According to GGA-PBEsol, orthorhombic BaCuO2 (Pnma) has a calculated density of 6.16 g/cc. At the r²SCAN level, monoclinic SrCa(CO3)2 (P21/c) shows a calculated density of 3.09 g/cc, a formation energy with respect to competing phases of 32 meV atom⁻¹ and a cohesive energy of 6.03 eV/atom. According to r²SCAN, monoclinic CrGeO3(OH) (Pm) has a calculated density of 5.28 g/cc, a formation energy with respect to competing phases of 26 meV atom⁻¹ and a cohesive energy of 4.87 eV/atom. According to r²SCAN, tetragonal Ba3La2Al2O7(O2)2 (I4mm) has a calculated density of 6.00 g/cc, a formation energy with respect to competing phases of 135 meV atom⁻¹ and a cohesive energy of 5.80 eV/atom. According to GGA-PBE, orthorhombic CaB2O4 (Ama2) has a calculated density of 2.88 g/cc, a formation energy with respect to competing phases of 54 meV atom⁻¹ and a cohesive energy of 6.51 eV/atom. In the lab, CaB2O4 (calciborite, Pccn) shows a density of 2.88 g/cm³ (measured specific gravity). At the r2SCAN+rVV10 level, Ba2ZnSb2 (Ibam) shows a calculated density of 5.46 g/cc, a formation energy with respect to competing phases of -58 meV atom⁻¹ and a cohesive energy of 3.42 eV/atom. According to r2SCAN+rVV10, monoclinic CsSnBSe3 (Pm) has a calculated density of 4.02 g/cc and a cohesive energy of 3.73 eV/atom. At the GGA-PBE level, tetragonal LiMn2CuN (P4/mmm) shows a calculated density of 5.80 g/cc, a formation energy with respect to competing phases of 54 meV atom⁻¹, a cohesive energy of 3.86 eV/atom and a D(E_F) of 0.52 per eV per atom. According to r²SCAN, hexagonal Li3BO3 (P63/m) has a calculated density of 1.79 g/cc and a cohesive energy of 5.18 eV/atom. At the r2SCAN+rVV10 level, orthorhombic Na2PdTe2 (Immm) shows a calculated density of 5.06 g/cc, a formation energy with respect to competing phases of 47 meV atom⁻¹, a cohesive energy of 3.11 eV/atom and a D(E_F) of 0.06 per eV per atom. According to r2SCAN+D3, orthorhombic GdBi3O4Cl4 (Pmm2) has a calculated density of 7.47 g/cc and a formation energy with respect to competing phases of -8 meV atom⁻¹. At the r²SCAN level, orthorhombic USiB (Pnma) shows a calculated density of 10.26 g/cc, a formation energy with respect to competing phases of 155 meV atom⁻¹, a cohesive energy of 5.79 eV/atom and a D(E_F) of 0.73 per eV per atom.